Simulation summary

trigonal Ca2LaS3 in P-3m1 by r²SCAN -> average volume per atom 23.9 A^3/atom
Y6MoO12 in R-3 by LDA (remark: doubtful: it includes the strain energy of another functional's geometry) -> formation energy -3.67 eV per atom
cubic AlNiP in F-43m by HSE06 -> formation energy -0.61 eV per atom
RbCsZn2AsP in C2/m by PBEsol (remark: doubtful) -> effective mass of electrons 0.09 m₀
trigonal Hg2Mg3Te6Zn in P3m1 by PBEsol (remark: doubtful: the gap is so narrow that the bands may be inverted) -> effective mass of electrons 0.04 m₀
orthorhombic Au2Ca2CoNiP4 in C222 by PBEsol (remark: doubtful: the cell isn't fully relaxed) -> compression modulus 112 GPa
GeTiO4 in Cc, on the lattice of GeSiO4 by DD-r²SCANH -> calculated minimum direct band gap 8.084 eV
trigonal Bi2In2Te5 in P-3m1 by rVV10 -> average volume per atom 34.2 A^3/atom
rhombohedral As2BaO11Ta2 in R-3m by r²SCAN -> lowest zone-centre optic mode frequency (negative when imaginary) -82.47 cm^-1, average high-frequency dielectric constant 3.595, static refractive index n(0) averaged over directions 1.896, linear birefringence (e-ray index minus o-ray index) -0.083
MnRu2Bi in Fm-3m by SevenNet-0 (machine-learned potential) (remark: without LO-TO splitting) -> highest Γ-point phonon frequency 176 cm^-1
tetragonal Fr2H3Rb in I4/mmm, (100)-plane biaxial strain: -3%, cell clamped out of plane by r²SCAN -> ε(0) 9.4
tetragonal Au2MoZr3 in P4/mmm by LDA -> electronic DOS in a window of about ±0.2 eV centered on the Fermi energy 0.925 states/eV per atom
orthorhombic Ag5Zn in Pmmm by MACE-MPA-0 (machine-learned potential) -> average volume per atom 17.5 A^3/atom
trigonal AsGaInN in P3m1 by r²SCAN (remark: without LO-TO splitting) -> highest Γ-point phonon frequency 609 cm^-1
monoclinic GeNa2PbSe4 in Cm, biaxial ε_∥ = +1.5%, (010) plane by SevenNet-l3i5 (machine-learned potential) -> lowest zone-centre optic mode frequency (negative when imaginary) 38.80 cm^-1
trigonal CPSb2Ti4 in P-3m1 by PBEsol -> formation energy -0.82 eV per atom